Crystal  Symmetry  System  Functional  Remark  Result
the reaction Al(N(CH3)2)(dmap)* → Al(dmap)* + N(CH3)2* on Al-terminated Ni2Al3(10-11)  -  dmap: 1-dimethylamino-2-propoxide  harmonic transition-state theory on RPBE//rev-vdW-DF2  -  decadic logarithm of the forward rate coefficient in s⁻¹ at 200 °C 4.1; decadic logarithm of the forward rate coefficient in s⁻¹ at 300 °C 5.7; decadic logarithm of the forward rate coefficient in s⁻¹ at 400 °C 6.9; base-10 logarithm of the per-site reverse rate constant in s⁻¹ at 300 °C and unit coverages 3.1
aq. H2O2 oxidation of Si(OH)3-Ge(GeH3)3 (Si-Ge bond, SiGe cluster model)  -  reactants plus 3 explicit H2O, etchant conc. 1 M, multistep oxidative route  r²SCAN-D4/SMD//B3LYP-D4  this method missed its lab check; the change with temperature is unreliable; ωB97M-V's barriers for Ge and SiGe are far above those from measured etch rates  log₁₀(k_TST/s⁻¹) per bond (80 °C, [etchant] = 1 M) 2.8
wurtzite AlN  -  Al-on-N antisite defect, μ_tot(q = +2) = 2 μB, μ_tot(q = +1) = 3 μB  r²SCAN + one-dimensional multiphonon theory with HSE06 coupling  other routes probably dominate; such values missed their lab check badly, and real capture can be far faster  direct NMP electron capture cross section, 300 K, charge state +2 1.2e-19 cm²
a single Ru adatom on two layers of pseudomorphic Rh on Cu(111)  -  -  transition-state theory on PBEsol  not checked against measurements; a lower site may have been missed; the adatom is metastable, as it's lower once it enters or rearranges the surface; the adatom is partly embedded, or the surface buckles under it; probably depends on the cell's size; functionals disagree on its spin; the added element's arrangement is assumed; the prefactor is assumed, and may be tenfold off  k_hop,2 per path, second-easiest direction (T = 25 °C) 2.4e+07 s⁻¹; k_hop,2 per path, second-easiest direction (T = 100 °C) 3.7e+08 s⁻¹; k_hop,2 per path, second-easiest direction (T = 250 °C) 9e+09 s⁻¹; k_hop,2 per path, second-easiest direction (T = 400 °C) 5.6e+10 s⁻¹
V_As + F near the Al2O3/In0.5Ga0.5As(001) interface with cation termination  -  interface 1 (cation-terminated upper (001) face of In0.5Ga0.5As under Al2O3), 4.9 Å into In0.5Ga0.5As  HISS  one site in one model; shallow levels aren't counted; includes a wider rearrangement of the stack  most stable defect charge state with the Fermi energy at the valence-band maximum of In0.5Ga0.5As 2 e; lowest-energy charge state with the Fermi level at the In0.5Ga0.5As CBM 0.00 e
TiTaN2  I41/amd  O trapped at a vacancy of N, O next to 3 Ta and 3 Ti and 2 N  r2SCAN  the real crystal is probably full of vacancies, unlike this ideal one  shortest O-Ta interatomic distance 2.29 Å; shortest O-Ti interatomic distance 2.32 Å; shortest O-N interatomic distance 2.96 Å; distance from O to the nearest ideal N lattice site (vacant) 0.05 Å
diamond-cubic Ge  Fd-3m  Ga on Ge's site next to interstitial F, at the measured lattice, charge 0, atom: Ga with 1 F at 1.93 Å and 3 Ge at 2.39 to 2.40 Å, part of the defect  PBEsol ΔSCF on r²SCAN geometries  such values missed their lab check, which had only other elements; one k-point can split like atoms by about 0.3 eV  Ga 2p XPS chemical shift vs. Ga on the Ge site (q = -1) 0.61 eV
clean MgO(100)  -  reaction MgCl2* + DME(g) → MgCl2(DME)* (DME = 1,2-dimethoxyethane) at a top Mg atom (originally bonded to 5 O), A = 1.41 nm² per surface cell  HSE06-D3(BJ)//r²SCAN+rVV10  not checked against measurements; a state may be metastable  energy change on ligand uptake -1.33 eV
α-AlF3(01-12) at the hexacoordinated surface site  -  reaction Al(C2H5)2* + F* + Zn(C2H5)2(g) → Al(C2H5)3* + ZnF(C2H5)(g) at a top Al atom (originally bonded to 6 F), A = 1.92 nm² per surface cell  ωB97M-V//r²SCAN+rVV10  not checked against measurements; a state may be metastable  energy change on ligand uptake 1.95 eV
tetragonal MoSi2  I4/mmm  freestanding 2.94-nm-thick (110)-oriented thin film, 13 atomic planes, ordered array of 5.6 F adatoms per nm² on the upper surface, at 300 K, current flow in the [1-1-1] direction  PBEsol on rescaled r²SCAN geometries  not checked against measurements  Sharvin conductance per unit width 7.94 G₀/nm; ballistic conductance per unit cross-sectional area 0.209 ×10¹⁵ S/m²; bulk-normalized ballistic conductance per area 1.35; conductivity ratio σ/σ_bulk assuming equal, constant relaxation times 0.879; G_bal/G_bal,clean along the same crystal direction 0.878
Al  Fm-3m  randomly placed Co atoms on Al sites, 2.9 per 100 lattice sites, begun with parallel moments, atoms at rest, averaged over directions, two spin channels in parallel  r²SCAN + Kubo-Greenwood on PBEsol geometries  spin mixing could raise it; this functional tends to overestimate metals' moments  electrical resistivity in the T → 0 limit 9.1 uOhm cm; specific residual resistivity of the defects ρ0/c 3.2 μΩ cm per % of sites
*N2O → *NO + *N on Ru(0001) predosed with chlorine to 5.9 atoms nm⁻²  -  lateral cell area: 1.02 nm²  RPBE//rev-vdW-DF2  not checked against measurements  energy change of the surface reaction, each species adsorbed on its own -1.67 eV
SiH2(NEt2)2 adsorbed on hydroxylated β-Ga2O3(010), with 5.8 terminal OH and 5.8 bridging OH per nm²  -  coverage 0.49 per nm², reacted: split into SiC8H21N2 (on O) and H (on Ga), 1 Si-H bond opened  ωB97M-V//r²SCAN+rVV10  not checked against measurements; other products may be lower  E_ads for reactive adsorption from the gas phase (negative if exothermic) -1.45 eV
amorphous oxide with a metal composition of In:Ga:Zn = 3:1:1  -  In atom (neighbours O at 2.04, 2.08, 2.15, 2.32 and 2.37 Å; nearest metal Zn at 3.09 Å; 2.16 Å from the defect) at an O vacancy (charge +2; the missing O was bonded to 4 In; nearest metals In at 2.2 Å, In at 2.4 Å, In at 2.5 Å, In at 2.8 Å and Zn at 3.3 Å)  HSE06 on r²SCAN geometries  such values missed their lab check, which had only other elements; a learned potential made the glass; includes a lasting rearrangement of the glass  ¹¹⁵In nuclear quadrupole coupling constant (C_Q) -329 MHz; electric-field-gradient (EFG) asymmetry η 0.63
HfZrO4  Pc  H-Ti pair (H_i–Ti_Hf), spin-1/2 center of approximate C1 symmetry in the 0 charge state, polar o-phase, Hf and Zr ordered on alternate (001) planes  HSE06  -  sum of H atomic spin populations 0.01 electrons; sum of Hf atomic spin populations 0.00 electrons; sum of O atomic spin populations 0.07 electrons; sum of Ti atomic spin populations 0.90 electrons; sum of Zr atomic spin populations 0.01 electrons
HF2⁻-mediated Si–O bond scission in the SiO2 model cluster Si(OH)2F-OSiH3 in water  -  associative attack at 1 molar etchant, with 4 more water molecules included explicitly  r²SCAN-D4/SMD//B3LYP-D4  this method missed its lab check  effective activation Gibbs energy at 25 °C (maximum rise above the lowest preceding minimum, reactants included) 24.4 kJ mol⁻¹; log₁₀(k_TST/s⁻¹) per bond (25 °C, [etchant] = 1 M) 8.5
m-ZrO2  -  Al-for-Zr substitution, charge -1, C1 symmetry, atom: the defect's Al, with 6 O as neighbours  PBEsol at r²SCAN's lattice  -  largest wavenumber from the one-atom partial Hessian (rest of the lattice frozen) 381 1/cm
zincblende GaAs  -  Ga-on-As antisite defect, charge-state-specific ground-state geometry  HSE06  -  ΔE^f (q = -2, EF = Ev, hydrostatic, ΔV/V0 = -1.5%) 47 meV; ΔE^f (q = -2, EF = Ev, hydrostatic, ΔV/V0 = +1.5%) -50 meV; formation energy relative to the unstrained crystal at -2% biaxial strain in the (001) plane, most stable orientation, defect charge -2, Fermi energy at the valence band edge -99 meV; formation energy relative to the unstrained crystal at +2% biaxial strain in the (001) plane, most stable orientation, defect charge -2, Fermi energy at the valence band edge -362 meV; ΔE_form (-1% strain, uniaxial stress ∥ [110], q = -2, EF at VBM, most stable orientation) -102 meV; ΔE_form (+1% strain, uniaxial stress ∥ [110], q = -2, EF at VBM, most stable orientation) -88 meV
hydroxyl-covered (0001) face of alpha-Al2O3 with 15.3 bridged OH groups/nm²  -  band of the antisymmetric Al-O stretch of OH bonded to two Al (mixed with the bend of OH bonded to two Al; one mode per cell) at the reacting site before the step O-H* + (O)2HfCl2* → (O)3HfCl* + HCl (earlier: HfCl4 binds at O-H and loses Cl as HCl, then the grafted group loses Cl as HCl to another O-H), A_cell = 1.4 nm²  rev-vdW-DF2  -  mean internuclear distance r of the bonds taking part in the stretch 1.847 Å
reaction CNH2* → NH2* + C* on Al-terminated D023-ZrAl3(110)  -  -  RPBE//rev-vdW-DF2  -  energy barrier for the surface reaction from the adsorbed initial state 0.87 eV
Pd at the Σ11 (113)[1-10] symmetric tilt grain boundary in fcc Ir  -  one solute atom per 0.86 nm²  RPBE  only its sign in r2SCAN was checked against measurements  Rice-Wang strengthening energy per solute atom (positive = strengthening, negative = embrittling), solute in its most stable site on either fracture surface -0.80 eV
gas-phase reaction Rh(OAc)3 → Rh(OAc)2 + OAc  -  -  CCSD(T)//PBE0-D3(BJ)  not checked against measurements; the program warned about an electronic state  bond dissociation enthalpy (BDE) at 298 K 313.3 kJ mol⁻¹
tetragonal Ti2N  P42/mnm  vacancy-mediated Zn diffusion, replacing titanium, with a titanium-site vacancy as its partner  PBEsol on r²SCAN geometries  the same calculation in r2SCAN missed its lab check  Ea for diffusion at constant cv 1.94 eV
amorphous SiO2 with a surface OH density of 4.1 nm⁻²  -  reaction (O)2BCl* + H2O → (O)2B(OH)* + HCl (co-reactant's ligand exchange; following O-H* + BCl3 → O-BCl2* + HCl and then O-H* + O-BCl2* → (O)2BCl* + HCl; the grafted B is bonded to two O of the surface), lateral cell size 1.45 nm²  transition-state theory on rev-vdW-DF2//r²SCAN+rVV10  r2SCAN+rVV10 missed its lab check on barriers; one patch of a glass that a learned potential made  log10 k for the surface reaction of the adsorbed reactant (k in s⁻¹, 300 °C) 9.8; log10 k for the surface reaction of the adsorbed reactant (k in s⁻¹, 400 °C) 10.2